Calculated properties

With HISS, we obtain for O-site F in amorphous In-Zn mixed oxide ([In]:[Zn] = 1:3) (mean over sites) (remark: a learned potential made the glass; not checked against measurements; the sites that gave a value needn't be typical) a ΔE for filling V_O with ½F2 (q = 0 → +1, EF = E_CBM, negative if favorable) of -4.74 eV and a ΔE for filling V_O with ½F2 (q = +2 → +1, EF = E_CBM, negative if favorable) of -4.91 eV.

With r²SCAN, we obtain for a substitutional nitrogen impurity (N_O) in amorphous InGaZnO4 (at an O site originally bonded to Zn at 1.97 Å, Ga at 2.01 Å, In at 2.11 Å, In at 2.54 Å) (remark: a learned potential made the glass; not checked against measurements, and a related check on crystals missed; one site in one model) a ΔE for filling V_O with ½N2 (q = 0 → -1, EF = E_CBM, negative if favorable) of 0.70 eV and a ΔE for filling V_O with ½N2 (q = +2 → -1, EF = E_CBM, negative if favorable) of 0.72 eV.

Calculations on the N_O defect in a-In-Ga-Zn-O with a cation ratio of In:Ga:Zn = 2:1:2 (at an O site originally bonded to Zn at 1.88 Å, Ga at 2.07 Å, In at 2.16 Å, In at 2.34 Å) with HISS (remark: a learned potential made the glass; not checked against measurements, and a related check on crystals missed; one site in one model) yield a ΔE for filling V_O with ½N2 (q = 0 → -1, EF = E_CBM, negative if favorable) of -0.35 eV and a ΔE for filling V_O with ½N2 (q = +2 → -1, EF = E_CBM, negative if favorable) of -0.02 eV.

With HISS, we obtain for the F_O defect in a-In-Ga-Zn-O with a cation ratio of In:Ga:Zn = 1:2:1 (at an O site originally bonded to Ga at 1.82 Å, Ga at 1.90 Å, In at 2.20 Å) (remark: a learned potential made the glass; not checked against measurements; one site in one model) a ΔE for filling V_O with ½F2 (q = 0 → +1, EF = E_CBM, negative if favorable) of -4.28 eV and a ΔE for filling V_O with ½F2 (q = +2 → +1, EF = E_CBM, negative if favorable) of -5.03 eV.

Calculations on the N_O defect in a-In-Ga-Zn-O with a cation ratio of In:Ga:Zn = 1:4:1 (at an O site originally bonded to Ga at 1.87 Å, Ga at 2.10 Å, In at 2.18 Å) with HSE (remark: a learned potential made the glass; not checked against measurements, and a related check on crystals missed; one site in one model) yield a ΔE for filling V_O with ½N2 (q = 0 → -1, EF = E_CBM, negative if favorable) of 0.29 eV and a ΔE for filling V_O with ½N2 (q = +2 → -1, EF = E_CBM, negative if favorable) of 0.84 eV.

Calculations on the N_O defect in a-In-Ga-Zn-O with a cation ratio of In:Ga:Zn = 3:2:1 (at an O site originally bonded to Ga at 1.88 Å, Zn at 1.98 Å, In at 2.36 Å, In at 2.58 Å) with HSE (remark: a learned potential made the glass; not checked against measurements, and a related check on crystals missed; one site in one model) yield a ΔE for filling V_O with ½N2 (q = 0 → -1, EF = E_CBM, negative if favorable) of -0.72 eV and a ΔE for filling V_O with ½N2 (q = +2 → -1, EF = E_CBM, negative if favorable) of -0.72 eV.

Calculations on O-site F in amorphous In-Zn mixed oxide ([In]:[Zn] = 5:1) (at an O site originally bonded to In at 2.08 Å, In at 2.17 Å, In at 2.28 Å, In at 2.29 Å) with HISS (remark: a learned potential made the glass; not checked against measurements; one site in one model) yield a ΔE for filling V_O with ½F2 (q = +2 → +1, EF = E_CBM, negative if favorable) of -3.77 eV.

Calculations on F on O's site in amorphous In-Ga-Zn oxide (In:Ga:Zn = 2:1:3) (at an O site originally bonded to Zn at 1.88 Å, Zn at 1.92 Å, In at 2.04 Å) with HSE (remark: a learned potential made the glass; not checked against measurements; one site in one model) yield a ΔE for filling V_O with ½F2 (q = 0 → +1, EF = E_CBM, negative if favorable) of -4.17 eV and a ΔE for filling V_O with ½F2 (q = +2 → +1, EF = E_CBM, negative if favorable) of -4.39 eV.

With HISS, we obtain for N on O's site in amorphous In-Ga oxide (In:Ga = 1:2) (at an O site originally bonded to Ga at 1.78 Å, In at 2.05 Å, In at 2.12 Å) (remark: a learned potential made the glass; not checked against measurements, and a related check on crystals missed; one site in one model) a ΔE for filling V_O with ½N2 (q = 0 → -1, EF = E_CBM, negative if favorable) of 0.38 eV and a ΔE for filling V_O with ½N2 (q = +2 → -1, EF = E_CBM, negative if favorable) of -1.80 eV.

Calculations on the F_O defect in a-In-Ga-Zn-O with a cation ratio of In:Ga:Zn = 10:1:1 (at an O site originally bonded to Ga at 1.86 Å, Ga at 1.87 Å, Zn at 1.97 Å) with r²SCAN (remark: a learned potential made the glass; not checked against measurements; one site in one model) yield a ΔE for filling V_O with ½F2 (q = 0 → +1, EF = E_CBM, negative if favorable) of -5.43 eV and a ΔE for filling V_O with ½F2 (q = +2 → +1, EF = E_CBM, negative if favorable) of -3.33 eV.

With HSE, we obtain for the N_O defect in a-In-Ga-Zn-O with a cation ratio of In:Ga:Zn = 5:1:3 (at an O site originally bonded to Ga at 1.79 Å, Zn at 1.88 Å, In at 2.10 Å) (remark: a learned potential made the glass; not checked against measurements, and a related check on crystals missed; one site in one model) a ΔE for filling V_O with ½N2 (q = 0 → -1, EF = E_CBM, negative if favorable) of 1.64 eV and a ΔE for filling V_O with ½N2 (q = +2 → -1, EF = E_CBM, negative if favorable) of 2.34 eV.

Calculations on O-site N in amorphous Ga-Zn mixed oxide ([Ga]:[Zn] = 1:5) (at an O site originally bonded to Ga at 1.80 Å, Zn at 1.89 Å, Zn at 1.98 Å) with DD-PBE0 (remark: a learned potential made the glass; not checked against measurements, and a related check on crystals missed; one site in one model) yield a ΔE for filling V_O with ½N2 (q = 0 → -1, EF = E_CBM, negative if favorable) of 0.22 eV and a ΔE for filling V_O with ½N2 (q = +2 → -1, EF = E_CBM, negative if favorable) of -1.60 eV.

With DD-PBE0, we obtain for the N_O defect in a-In-Ga-Zn-O with a cation ratio of In:Ga:Zn = 1:1:4 (at an O site originally bonded to Ga at 1.82 Å, Zn at 1.90 Å, Zn at 1.94 Å) (remark: a learned potential made the glass; not checked against measurements, and a related check on crystals missed; one site in one model) a ΔE for filling V_O with ½N2 (q = 0 → -1, EF = E_CBM, negative if favorable) of -0.05 eV and a ΔE for filling V_O with ½N2 (q = +2 → -1, EF = E_CBM, negative if favorable) of -1.42 eV.

Calculations on N on O's site in amorphous Ga-Zn oxide (Ga:Zn = 1:1) (at an O site originally bonded to Ga at 1.83 Å, Ga at 1.84 Å, Zn at 1.98 Å) with HSE06 (relaxed in HSE06) (remark: a learned potential made the glass; not checked against measurements, and a related check on crystals missed; one site in one model) yield a ΔE for filling V_O with ½N2 (q = 0 → -1, EF = E_CBM, negative if favorable) of -1.08 eV and a ΔE for filling V_O with ½N2 (q = +2 → -1, EF = E_CBM, negative if favorable) of -3.09 eV.

Calculations on O-site F in amorphous Ga-Zn mixed oxide ([Ga]:[Zn] = 1:2) (at an O site originally bonded to Zn at 1.96 Å, Zn at 1.97 Å, Zn at 1.99 Å, Zn at 2.00 Å) with r²SCAN (remark: a learned potential made the glass; not checked against measurements; one site in one model) yield a ΔE for filling V_O with ½F2 (q = 0 → +1, EF = E_CBM, negative if favorable) of -4.52 eV and a ΔE for filling V_O with ½F2 (q = +2 → +1, EF = E_CBM, negative if favorable) of -4.90 eV.

With HSE06 (relaxed in HSE06), we obtain for the F_O defect in a-In-Ga-Zn-O with a cation ratio of In:Ga:Zn = 4:1:1 (at an O site originally bonded to Ga at 2.00 Å, Zn at 2.07 Å, In at 2.27 Å, In at 2.30 Å) (remark: a learned potential made the glass; not checked against measurements; one site in one model) a ΔE for filling V_O with ½F2 (q = +2 → +1, EF = E_CBM, negative if favorable) of -3.80 eV.

Calculations on the Cl_O defect in a-In-Ga-Zn-O with a cation ratio of In:Ga:Zn = 1:1:2 (at an O site originally bonded to Zn at 1.97 Å, Zn at 2.07 Å, In at 2.13 Å, In at 2.29 Å) with HISS (remark: a learned potential made the glass; not checked against measurements; one site in one model) yield a ΔE for filling V_O with ½Cl2 (q = 0 → +1, EF = E_CBM, negative if favorable) of -1.73 eV and a ΔE for filling V_O with ½Cl2 (q = +2 → +1, EF = E_CBM, negative if favorable) of -3.31 eV.

Calculations on F on O's site in amorphous In-Ga-Zn oxide (In:Ga:Zn = 1:3:6) (at an O site originally bonded to Ga at 1.82 Å, Ga at 1.83 Å, Zn at 1.98 Å) with DD-PBE0 (remark: a learned potential made the glass; not checked against measurements; one site in one model) yield a ΔE for filling V_O with ½F2 (q = 0 → +1, EF = E_CBM, negative if favorable) of -3.20 eV and a ΔE for filling V_O with ½F2 (q = +2 → +1, EF = E_CBM, negative if favorable) of -5.53 eV.

With HISS, we obtain for O-site N in amorphous In-Zn mixed oxide ([In]:[Zn] = 2:1) (at an O site originally bonded to Zn at 2.07 Å, Zn at 2.10 Å, In at 2.17 Å, In at 2.32 Å) (remark: a learned potential made the glass; not checked against measurements, and a related check on crystals missed; one site in one model) a ΔE for filling V_O with ½N2 (q = +2 → -1, EF = E_CBM, negative if favorable) of 1.24 eV.

Calculations on N on O's site in amorphous In-Ga-Zn oxide (In:Ga:Zn = 5:1:6) (at an O site originally bonded to Ga at 1.84 Å, In at 2.06 Å, In at 2.16 Å) with HSE06 (relaxed in HSE06) (remark: a learned potential made the glass; not checked against measurements, and a related check on crystals missed; one site in one model) yield a ΔE for filling V_O with ½N2 (q = 0 → -1, EF = E_CBM, negative if favorable) of 1.31 eV and a ΔE for filling V_O with ½N2 (q = +2 → -1, EF = E_CBM, negative if favorable) of 0.53 eV.

Calculations on N on O's site in amorphous Ga2O3 (at an O site originally bonded to Ga at 1.83 Å, Ga at 1.93 Å, Ga at 1.95 Å) with r²SCAN (remark: a learned potential made the glass; not checked against measurements, and a related check on crystals missed; one site in one model) yield a ΔE for filling V_O with ½N2 (q = 0 → -1, EF = E_CBM, negative if favorable) of -1.34 eV and a ΔE for filling V_O with ½N2 (q = +2 → -1, EF = E_CBM, negative if favorable) of -1.88 eV.

With HISS, we obtain for Cl on O's site in amorphous In-Ga-Zn oxide (In:Ga:Zn = 1:3:2) (at an O site originally bonded to Ga at 1.82 Å, Zn at 1.99 Å, Zn at 2.00 Å, Zn at 2.02 Å) (remark: a learned potential made the glass; not checked against measurements; one site in one model) a ΔE for filling V_O with ½Cl2 (q = 0 → +1, EF = E_CBM, negative if favorable) of -0.94 eV and a ΔE for filling V_O with ½Cl2 (q = +2 → +1, EF = E_CBM, negative if favorable) of -2.05 eV.

Calculations on O-site N in amorphous In-Zn mixed oxide ([In]:[Zn] = 1:1) (at an O site originally bonded to Zn at 1.93 Å, Zn at 1.95 Å, In at 2.05 Å, Zn at 2.18 Å) with HSE (remark: a learned potential made the glass; not checked against measurements, and a related check on crystals missed; one site in one model) yield a ΔE for filling V_O with ½N2 (q = 0 → -1, EF = E_CBM, negative if favorable) of 1.47 eV and a ΔE for filling V_O with ½N2 (q = +2 → -1, EF = E_CBM, negative if favorable) of 1.90 eV.

With r²SCAN, we obtain for the N_O defect in a-In-Ga-Zn-O with a cation ratio of In:Ga:Zn = 3:1:1 (mean over sites) (remark: a learned potential made the glass; not checked against measurements, and a related check on crystals missed; the sites that gave a value needn't be typical) a ΔE for filling V_O with ½N2 (q = +2 → -1, EF = E_CBM, negative if favorable) of 1.68 eV.